Computed values

Calculations on rhombohedral WSTe (space group R3m) with GW (G0W0@PBE) yield a theoretical smallest direct gap of 1.770 eV.
With GFN1-xTB (tight binding), we obtain for anatase TiO2 (space group I41/amd) (+1% biaxial strain in the (110) plane, other dimensions held) a theoretical electronic band gap of 1.7 eV. When unstrained TiO2 (anatase, I41/amd) is measured, the band gap is 3.23 eV.